A neutral potassium interstitial in trigonal KNaTiF₆ [P312, trigonal] (27-atom host supercell) was studied in r2SCAN meta-GGA, where its largest shift of a host atom equals 0.483 Å. Within r2SCAN meta-GGA, a neutral B interstitial in Sc3Pd12Al [P4/mmm] (32-atom cell) is found to have a largest shift of a host atom of 0.106 Å.